DFT results

compound	space group	case	lab value	functional	result
Ti4CoCu3	P4mm	Ag substituting for Cu (next to 2 Co, 6 Cu and 6 Ti), 1 in 12	-	GGA-PBEsol	density of states within about 0.4 eV of the Fermi level 0.897 states/eV per atom
Fe3Ni5	R3m	Al atom occupying a Ni lattice site (site 1 of 5), with 20% aluminum	-	MS1	density of states within about 0.4 eV of the Fermi level 0.747 states/eV per atom; spin polarisation near the Fermi level -39.46 %; net spin moment of the cell 9.795 μB; largest spin moment on one atom 2.615 μB
Sc2Ru3Co	R-3m	Au atom occupying a Co lattice site, 1 out of 4	-	BEEF-vdW	density of states within about 0.4 eV of the Fermi level 1.056 states/eV per atom; net spin moment of the cell 0.013 μB; largest spin moment on one atom 0.008 μB
CoPt3	P-6m2	-	CoPt3 (Cu3Au type, Pm-3m): ordered moment = 1.64 μB (for Co, atomically ordered)	HSE12s	density of states within about 0.4 eV of the Fermi level 0.654 states/eV per atom; spin polarisation near the Fermi level -31.20 %; largest spin moment on one atom 2.517 μB
Mg5Ag5Zn2	C2/m	-	-	GGA-PBEsol	density of states within about 0.4 eV of the Fermi level 0.288 states/eV per atom
Cu9Zn2Ge	P4/mmm	Cd atom occupying a Zn lattice site, 1 out of 8	-	HSE	density of states within about 0.4 eV of the Fermi level 0.219 states/eV per atom
La5TaNbO12	C2	-	-	BEEF-vdW	density of states within about 0.4 eV of the Fermi level 0.113 states/eV per atom
MnZnGa2	P4/mmm	Re substituting for Mn, 1 in 8	-	HSE	density of states within about 0.4 eV of the Fermi level 0.242 states/eV per atom; spin polarisation near the Fermi level -1.45 %; net spin moment of the cell 1.742 μB; largest spin moment on one atom 4.184 μB